the reaction Nb(N(CH3)2)* → Nb* + N(CH3)2* on Si-terminated NbSi2(10-12)
functional: harmonic transition-state theory on RPBE//rev-vdW-DF2
remark: the surface itself rearranges
log₁₀(k_−1/s⁻¹), reverse step, per site with θ = 1 for each reacting adsorbate, T = 300 °C: 7.8

the reaction HCl* → Cl* + H* on Si-terminated CoSi2(111) precovered with 5.4 SiCl per nm², 1.12 nm² cell
functional: harmonic transition-state theory on optB88-vdW//rev-vdW-DF2
remark: the same calculation in rev-vdW-DF2 missed its lab check on clean surfaces' barriers
log10 of the forward rate constant in s⁻¹ at 200 °C: 9.9
log10 of the forward rate constant in s⁻¹ at 300 °C: 10.3
log10 of the forward rate constant in s⁻¹ at 400 °C: 10.6
log₁₀(k_−1/s⁻¹), reverse step, per site with θ = 1 for each reacting adsorbate, T = 300 °C: 7.0
log10 γ (reaction probability per gas-phase collision with the surface, no blocking by the layer, 300 °C): -1.0

Pt_Ru in the outermost atomic layer of Ru(10-10)
functional: r2SCAN+rVV10 on rescaled rev-vdW-DF2 geometries
remark: the same calculation in rev-vdW-DF2 missed its lab check on pure metals
Pt_Ru defect formation energy with chemical potentials from solid Pt and solid Ru: -0.81 eV
impurity segregation energy, E(this site) − E(same site type 4.6 Å deep): -0.73 eV

CHCHCCH(ads) → C2H2(ads) + CHC(ads) on Mo(110)
functional: RPBE//rev-vdW-DF2
remark: not checked against measurements
reaction energy at infinite separation of the adsorbed species: -0.97 eV

CaF2 (Fm-3m), Mo on Ca's site
functional: hybrid DFT (HSE06)
remark: this charge state isn't settled
nearest-neighbour Mo–F distance, charge state +1: 2.09 Å
Mo off-site displacement, q = +1: 0.00 Å
nearest-neighbour Mo–F distance, charge state 0: 2.17 Å
Mo off-site displacement, q = 0: 0.00 Å
nearest-neighbour Mo–F distance, charge state -1: 2.08 Å
Mo off-site displacement, q = -1: 1.05 Å

amorphous multicomponent oxide with In, Ga and Zn cations in a mole ratio of 3:1:1, O atom (bonded to 2 In, 1 Ga and 1 Zn; 3.29 Å from the defect) at an O vacancy (charge 0; the missing O was bonded to 2 In and 1 Zn; nearest metals In at 1.7 Å, Zn at 1.8 Å, In at 1.9 Å, In at 3.3 Å and Zn at 3.3 Å)
functional: DFT (r2SCAN)
remark: such values missed their lab check; a learned potential made the glass; it may ionize in a larger cell; includes a lasting rearrangement of the glass
¹⁷O NMR quadrupolar coupling parameter C_Q: -2.48 MHz
electric field gradient asymmetry parameter: 0.61

ZrCl4 on hydroxylated α-quartz SiO2(0001) with 9.7 geminal (Q2) silanols per nm², coverage 0.70 per nm², intact
functional: ωB97M-V//r2SCAN+rVV10
remark: the same calculation in r2SCAN+rVV10 missed its lab check
binding energy to the surface (negative if bound): -1.31 eV

reaction Rh(acac)* + H* → Rh* + Hacac* on Rh(211), Hacac: acetylacetone (enol), acac: acetylacetonate
functional: rev-vdW-DF2
remark: the saddle is only one stage's, and another may be higher; DFT didn't follow the whole path
r(Rh···O) of the scissile bond in the transition structure: 2.01 Å
O-H bond length in the transition state (forming bond): 1.53 Å
magnitude of the TS imaginary frequency with the slab atoms held fixed: 730 cm^-1
total net Bader charge of the adsorbed species in the TS geometry: -0.21 e
ZPE correction to E_a,fwd: -0.10 eV

an O vacancy holding one H in amorphous InGaZnO4 of low density (5.53 g/cm³), charge -1, with H bonded to In at 1.98 Å, In at 2.10 Å, and 2.57 Å from the nearest O
functional: DFT (r2SCAN)
remark: a learned potential made the glass; this method's wavenumbers just missed their lab check
highest-frequency H vibrational mode (harmonic): 1079 cm^-1
Bader atomic charge of H: -0.51 e

amorphous Ga2O3 containing an O_i defect, at a site where it rests at charge 0 as a peroxide ion, with O bonded to Ga at 2.07 Å, Ga at 2.08 Å, and O bonded to Ga at 1.92 Å, Ga at 1.96 Å, Fermi level at the conduction band minimum, against ½O2
functional: hybrid DFT (HSE06)
remark: a learned potential made the glass; not checked against measurements, and a related check on crystals missed; a single hole may be bound too weakly; one site in one model
formation energy at charge -1: -0.34 eV

bare Cu(111), Cl atom (in Cl5Si2; bonded to Si; Cl-Si 2.12 Å; one of 3 alike) of reacted Si2Cl6 (split into Cl5Si2 (on Cu) and Cl (on Cu)), coverage 1.14 per nm²
functional: PBEsol ΔSCF on r2SCAN+rVV10 geometries
remark: its lab check passed, but had no case like this; other products may be lower
Cl 2p3/2 core-electron binding energy (CEBE) from E_F on a scale anchored to one measured line: 198.89 eV

an O vacancy in amorphous In-Ga-Zn oxide (In:Ga:Zn = 5:1:3), 168-atom sample no. 6, Fermi level at the conduction band minimum, against ½O2
functional: HISS
remark: a learned potential made the glass; not checked against measurements
formation plus migration energy for long-range diffusion, from the lowest-energy site, charge state +2: 3.63 eV

isolated TiO2(100) slab of 8 cation layers cleaved from bulk anatase (I41/amd), bare
functional: r2SCAN+rVV10
remark: the same calculation in HSE06 missed its lab check; the k-mesh can miss a band edge
mean bulk-based ionization potential (IP) of the top and bottom surfaces: 7.41 eV

short-circuited Pt/PbTiO3/Pt heterostructure (tetragonal P4mm film, all layers (001)-oriented), 17 cation planes thick, ending in TiO2, at -3% biaxial strain, fcc Pt strained to fit the film, abrupt single-domain model
functional: PBEsol on r2SCAN+rVV10 geometries
remark: the same calculation in r2SCAN+rVV10 missed its lab check; includes any change in the interface's bonding
change in electron barrier height on polarisation reversal (pointing away from the electrode minus towards it): -0.24 eV

a-MoO3 surface (4.1 OH nm⁻²) representing the native oxide of molybdenum, HfCl4 adsorbed on a full inhibitor layer of aniline (bound by aniline + OH* → C6H6N* + H2O; 2.7 per nm²), 1.46 nm² cell, gas at 10 Pa
functional: transition-state theory on r2SCAN+rVV10
remark: not checked against measurements; one patch of a glass that a learned potential made; with estimated vibrations
base-10 logarithm of the equilibrium fractional coverage of the intact adsorbate at 250 °C, without reactions: -2.2

gas-phase electron-impact dissociative ionization GaBr2 + e⁻ → Br⁺ + GaBr + 2e⁻
functional: CCSD(T)//ωB97X-D3(BJ)
remark: not checked against measurements
thermochemical threshold at 0 K: 13.15 eV

Mn substituting for Cu at the (112)[1-10] symmetric tilt grain boundary in θ-CuAl2, 1.21 solute atoms per nm²
functional: PBEsol + Landauer transport
remark: the same calculation in r2SCAN missed its lab check on pure metals' clean boundaries; may include another fault beside the boundary; a lower structure may exist; the functionals differ widely on the added resistance; what a magnetic solute adds depends strongly on the functional; the functionals differ on the solute's moment; may not be converged; its magnetic state is unsure
impurity-induced excess boundary resistance (resistance × area): 0.256 fΩ m²
resistance–area product (RA): 0.772 fΩ m²
mean electron reflectivity: 44.2 %
ballistic Landauer conductance per unit area: 0.5728 ×10¹⁵ S/m²

H-covered Si(001)-2×1 with rebonded SB steps, reaction Cl(g) + H* → HCl(g) (abstraction by a radical) at a surface Si atom that is rebonded to a step, 4.73 nm² cell
functional: HSE06-D3(BJ)//r2SCAN+rVV10 with a CCSD(T) cluster correction
remark: not checked against measurements; the path is probably at a poor site
net reaction energy including product desorption, from separated reactants to separated products: -0.96 eV
energy of the adsorbed products relative to the separated reactants, before desorption: -1.09 eV
E_des of the gaseous product: 0.14 eV

Si dangling bond with two Ge back bonds and one Si back bond near the interface between a HfO2/SiO2 stack and Si0.75Ge0.25(001) strained to the Si lattice constant, 0.6 Å into the Si0.75Ge0.25 from interface 4, the lower (001) face of Si0.75Ge0.25 against SiO2, total charge +1, reaction: Si-H → bare Si + H in a nearby bond
functional: DFT (r2SCAN)
remark: one path at one site in one model; only H's modes are counted; the same calculation in HSE06 missed its lab check
vibrational zero-point term in the forward activation barrier for ¹H: -0.071 eV
ZPE(TS) − ZPE(initial state), D isotope: -0.050 eV
ΔZPE‡_rev (H): -0.077 eV
zero-point vibrational energy correction to the reverse activation barrier, deuterium isotope: -0.054 eV
zero-point energy contribution to ΔE of reaction, with hydrogen: 0.005 eV
zero-point energy correction to the reaction energy, with deuterium: 0.004 eV

dissociative electron capture by gaseous CHClI to give CHI + Cl⁻
functional: ωB97M-V//ωB97X-D3(BJ)
remark: not checked against measurements; a ground state's spin is unsure
thermochemical threshold at 0 K: 0.15 eV

Si-O bond breaking by F⁻(aq) in SiO2 modeled as a Si(OH)3-OSiH3 cluster, no further explicit waters, etchant at 1 mol/L, associative path
functional: r2SCAN-D4/SMD//B3LYP-D4
remark: this method missed its lab check; the change with temperature is unreliable; with so few waters the separated reactants lie too high, so the etchant seems too reactive
log10 of the pseudo-first-order Eyring rate constant per bond in s⁻¹ at 80 °C and 1 mol/L etchant: 7.2

gas-phase dissociation FeCpCl(CO)2⁺ → FeCpCl(CO) + CO⁺
functional: ωB97M-V//ωB97X-D3(BJ)
remark: not checked against measurements; a ground state's spin is unsure
fragmentation energy at 0 K: 7.40 eV

TaO(OH)3(H2O)2 + C2H4O3 = Ta(C2H2O3)(OH)3(H2O) + 2 H2O (aqueous), ligand, in any protonation state: glycolate
functional: r2SCAN-D4/SMD//B3LYP-D4 with 12 explicit outer waters
remark: not checked against measurements, and ωB97M-V/SMD's mean absolute error on binding constants is 1.8 log units
log K_eq at 25 °C: 6.7

O3 on hydroxyl-covered monoclinic HfO2 (-111) with μ1-OH, bridging OH and H2O densities of 2.3, 2.3 and 2.3 nm⁻², respectively, coverage 0.76 per nm², intact
functional: r2SCAN+rVV10
deformation energy of the substrate: 0.17 eV
adsorbate distortion energy: 0.05 eV
interaction energy of adsorbate and substrate frozen in their adsorbed geometries: -1.10 eV
nonlocal vdW term of the adsorption energy: -0.26 eV
ΔZPVE upon adsorption: 0.05 eV
highest harmonic vibrational frequency of the adsorbate: 1161 cm^-1

bare Mo(110) versus amorphous SiO2 with 4.1 OH per nm², initial uptake of tricarbonyl(trimethylenemethane)ruthenium after the inhibitor aniline (100 Pa; a layer with a one-molecule gap in each cell wherever it stays), precursor at 10 Pa
functional: transition-state theory on optB88-vdW//r2SCAN+rVV10 (no better than guessing on published processes)
remark: r2SCAN+rVV10 missed its lab check on sticking probabilities; first steps on ideal surfaces, not a film's selectivity; one patch of a glass that a learned potential made; the reference surface relaxed to a lower form; the slab has a lower form; this approach missed its lab check on selectivity; uptake on Mo(110) may be too high
log10 of the Mo(110)/SiO2 uptake rate ratio at 150 °C: 4.6

a free-standing (101) film of 12 cation layers cut from polar orthorhombic (Pca21) ZrO2, polar axis c, bare, faces named by its polarization as cut
functional: r2SCAN on r2SCAN+rVV10 geometries
remark: not checked against measurements
total energy of the corresponding bulk phase relative to the bulk m-phase (P21/c): 50.0 meV per cation

the gas-phase dissociation SbO → Sb + O
functional: r2SCAN-D4//ωB97X-D3(BJ)
remark: not checked against measurements
BDE at 0 K: 4.25 eV

gas-phase dissociation Ru(chd)(CO)2 → Ru(CO)2 + chd, chd: 1,3-cyclohexadiene
functional: ωB97M-V//ωB97X-D3(BJ)
remark: not checked against measurements
BDE at 0 K: 2.69 eV

fluorine-functionalized amorphous Al2O3 at a coverage of 7.2 F/nm², reaction F* + SiMe3(NMe2) → NMe2* + SiMe3F (SiMe3(NMe2) = (dimethylamino)trimethylsilane), 1.11 nm² cell
functional: r2SCAN+rVV10
remark: not checked against measurements; one patch of a glass that a learned potential made; other bonds change too; the slab has a lower form
energy of the adsorbed products relative to the separated reactants: -0.38 eV
net reaction energy with reactants and products at infinite separation: 0.61 eV
product desorption energy: 0.98 eV

W(CH3)Cl4(ads) → WCl4(ads) + CH3(ads) on W(110)
functional: r2SCAN+rVV10//rev-vdW-DF2
remark: this method puts whole depositions too far uphill
reaction energy at infinite separation of the adsorbed species: -0.75 eV

Ta (Im-3m), under a constant hydrostatic tension of 2 GPa, in tension along [111], other stresses relaxed, stress and strain counted from the hydrostatic state
functional: DFT (r2SCAN)
remark: not checked against measurements; the structure may change to another form before the highest stress; in r2SCAN an instability sets in before the peak
tensile σ_ideal (first true-stress peak): 29.1 GPa
engineering strain at the peak of the tensile stress–strain curve: 37.5 %

YAG (Y3Al5O12) (Ia-3d), lanthanum dopant on an aluminum site, on the 16a site with 6 O neighbours at a mean 1.92 Å, in the growth that favours it most, with chemical potentials relative to the elements of -7.91 eV for La and -6.85 eV for Al
functional: r2SCAN with HSE06 band edges + a polaron self-interaction correction
remark: not converged with the cell's size; not checked against measurements
formation energy in the +1 charge state with the Fermi level at the valence band maximum: 2.11 eV